First-principles data

[r2SCAN on HSE06 geometries] θ-Al₂O₃, nitrogen-on-oxygen substitution next to a nitrogen-on-oxygen substitution (NO–NO), charge +1, spin 1/2, on the O site with 3 Al at a mean 1.79 Å and the O site with 3 Al at a mean 1.79 Å, about C2h symmetry, nucleus: O with 3 Al at 1.73 to 1.91 Å, 3.22 Å from the atom with the most spin, mean of 4 alike (remark: this charge is never the stable one): ¹⁷O nuclear quadrupole coupling e²Qq/h = 3.06 MHz, Voronoi spin population of the atom = 0.003 electrons
[r2SCAN on HSE06 geometries] bixbyite Y₂O₃, silicon-on-yttrium substitution next to a zirconium-on-yttrium substitution (SiY–ZrY), charge +1, spin 1/2, on the Y site with 6 O at a mean 2.28 Å and the Y site with 6 O at a mean 2.28 Å, about C1 symmetry, nucleus: O with 3 Y at 2.25 to 2.28 Å and 1 Zr at 2.27 Å, 2.27 Å from the atom with the most spin (remark: this charge is never the stable one): ¹⁷O nuclear quadrupole coupling e²Qq/h = -1.28 MHz, Voronoi spin population of the atom = 0.068 electrons
[r2SCAN on HSE06 geometries] monoclinic HfO₂, strontium-on-hafnium substitution next to a tantalum-on-hafnium substitution (SrHf–TaHf), charge -2, spin 1/2, about C1 symmetry, nucleus: O with 1 Ta at 2.04 Å and 2 Hf at 2.06 to 2.12 Å, 2.04 Å from the atom with the most spin (remark: the sign means little, as η is near 1): ¹⁷O nuclear quadrupole coupling e²Qq/h = 1.61 MHz
[r2SCAN on HSE06 geometries] wurtzite ZnO [P63mc], Cu on Zn's site next to S on O's site, charge 0, spin 1/2, about Cs symmetry, nucleus: O with 3 Zn at 1.94 Å and 1 Cu at 2.12 Å, 2.12 Å from the atom with the most spin: ¹⁷O nuclear quadrupole coupling e²Qq/h = 1.91 MHz, Voronoi spin population of the atom = 0.006 electrons
[r2SCAN on HSE06 geometries] ordered Hf₀.₅Zr₀.₅O₂ [No. 7], magnesium-on-hafnium substitution next to a strontium-on-hafnium substitution (MgHf–SrHf), polar orthorhombic phase, Hf and Zr in alternate (001) planes, charge -1, spin 1/2, about C1 symmetry, nucleus: O with 1 O at 1.33 Å, 1 Mg at 2.13 Å and 1 Zr at 2.27 Å, with the most spin (remark: this charge is never the stable one): ¹⁷O nuclear quadrupole coupling e²Qq/h = -15.2 MHz, Voronoi spin population of the atom = 0.410 electrons
[r2SCAN on HSE06 geometries] monoclinic Ga₂O₃, lithium-on-gallium substitution next to a sulfur-on-oxygen substitution (LiGa–SO), charge -1, spin 1/2, on the Ga site with 4 O at a mean 1.84 Å and the O site with 3 Ga at a mean 1.91 Å, about Cs symmetry, nucleus: O with 4 Ga at 1.87 to 2.09 Å, 3.03 Å from the atom with the most spin, mean of 2 alike (remark: this charge is never the stable one): ¹⁷O nuclear quadrupole coupling e²Qq/h = -2.48 MHz, Voronoi spin population of the atom = 0.025 electrons
[r2SCAN on HSE06 geometries] monoclinic ZrO₂ [No. 14], osmium-on-zirconium substitution (OsZr), charge +2, spin 1, about C1 symmetry, nucleus: O with 1 Os at 2.09 Å, 3 Zr at 2.23 to 2.34 Å and 2 O at 2.38 to 2.39 Å, 2.09 Å from the atom with the most spin: ¹⁷O nuclear quadrupole coupling e²Qq/h = -6.19 MHz, Voronoi spin population of the atom = 0.014 electrons
[DD-PBE0 on HSE06 geometries] quartz (SiO₂) [No. 154], germanium-on-silicon substitution next to a sodium interstitial defect (Ge(Si)–Naᵢ), charge 0, spin 1/2, about C1 symmetry, nucleus: O with 1 Si at 1.59 Å and 1 Ge at 1.82 Å, 1.82 Å from the atom with the most spin (remark: this charge is never the stable one; the sign means little, as η is near 1): ¹⁷O nuclear quadrupole coupling e²Qq/h = -4.48 MHz
[PBEsol on HSE06 geometries] HfSiO₄ [No. 141], iron-on-hafnium substitution (FeHf), charge 0, spin 3, about C1 symmetry, nucleus: O with 1 Si at 1.63 Å, 1 Fe at 2.11 Å and 1 Hf at 2.26 Å, 2.11 Å from the atom with the most spin (remark: the ground state is unsure; not a gapped ground state in this method; the sign means little, as η is near 1): ¹⁷O nuclear quadrupole coupling e²Qq/h = 2.41 MHz
[r2SCAN on HSE06 geometries] periclase (MgO), boron-on-magnesium substitution next to a lithium-on-magnesium substitution (BMg–LiMg), charge -1, spin 1/2, about Cs symmetry, nucleus: O with 5 Mg at 1.96 to 2.05 Å, 2.8 Å from the atom with the most spin, mean of 2 alike: ¹⁷O nuclear quadrupole coupling e²Qq/h = 1.59 MHz, Voronoi spin population of the atom = 0.038 electrons
[r2SCAN on HSE06 geometries] hexagonal La2O3 [P-3m1], N on O's site next to Y on La's site, charge 0, spin 1/2, on the O site with 6 La at a mean 2.73 Å, about Cs symmetry, nucleus: O with 4 La at 2.36 to 2.40 Å, 3.1 Å from the atom with the most spin: ¹⁷O nuclear quadrupole coupling e²Qq/h = -0.21 MHz, Voronoi spin population of the atom = 0.011 electrons
[r2SCAN on HSE06 geometries] rutile SnO₂ [No. 136], technetium-on-tin substitution (TcSn), charge +2, spin 1/2, about D2h symmetry, nucleus: O with 3 Sn at 2.04 to 2.10 Å, 3.78 Å from the atom with the most spin, mean of 4 alike: ¹⁷O nuclear quadrupole coupling e²Qq/h = 6.63 MHz, Voronoi spin population of the atom = 0.011 electrons
[DD-PBE0 on HSE06 geometries] rutile (TiO₂), osmium-on-titanium substitution (OsTi), charge -1, spin 1/2, about C2h symmetry, nucleus: O with 3 Ti at 1.92 to 2.03 Å, 4.09 Å from the atom with the most spin, mean of 4 alike (remark: the sign means little, as η is near 1): ¹⁷O nuclear quadrupole coupling e²Qq/h = 1.44 MHz
[PBEsol on HSE06 geometries] zinc-blende GaAs [F-43m], O on As's site next to Si on Ga's site, charge -1, spin 1/2, about Cs symmetry, nucleus: O with 1 Si at 1.60 Å and 1 Ga at 1.95 Å, part of the defect, 2.95 Å from the atom with the most spin (remark: this charge is never the stable one; not a gapped ground state in this method): ¹⁷O nuclear quadrupole coupling e²Qq/h = -5.74 MHz, Voronoi spin population of the atom = 0.019 electrons
[r2SCAN on HSE06 geometries] tetragonal SrTiO3 [I4/mcm], Ag on Ti's site, charge -2, spin 1/2, about Ci symmetry, nucleus: O with 1 Ti at 1.80 Å, 1 Ag at 2.15 Å and 3 Sr at 2.53 to 2.98 Å, 2.15 Å from the atom with the most spin, mean of 2 alike (remark: some of the distortion may be the host's own): ¹⁷O nuclear quadrupole coupling e²Qq/h = -1.92 MHz, Voronoi spin population of the atom = 0.068 electrons
[r2SCAN on HSE06 geometries] alpha-quartz GeO₂, hydrogen interstitial defect next to a hydrogen interstitial defect (Hᵢ–Hᵢ), charge +1, spin 1/2, about C1 symmetry, nucleus: O with 2 Ge at 1.75 to 1.79 Å, 1.79 Å from the atom with the most spin (remark: this charge is never the stable one): ¹⁷O nuclear quadrupole coupling e²Qq/h = 6.24 MHz, Voronoi spin population of the atom = 0.187 electrons
[r2SCAN on HSE06 geometries] cubic In₂O₃, molybdenum-on-indium substitution next to a nitrogen-on-oxygen substitution (MoIn–NO), charge +1, spin 1/2, on the In site with 6 O at a mean 2.19 Å, about C1 symmetry, nucleus: O with 1 Mo at 2.00 Å and 3 In at 2.27 Å, 2.0 Å from the atom with the most spin: ¹⁷O nuclear quadrupole coupling e²Qq/h = 1.98 MHz, Voronoi spin population of the atom = 0.050 electrons
[DD-PBE0 on HSE06 geometries] ZrSiO4 [I41/amd], Al on Si's site next to a vacancy of O, charge +2, spin 1/2, about C1 symmetry, nucleus: O with 1 Si at 1.62 Å and 2 Zr at 2.18 to 2.28 Å, 2.45 Å from the atom with the most spin (remark: the sign means little, as η is near 1): ¹⁷O nuclear quadrupole coupling e²Qq/h = -2.69 MHz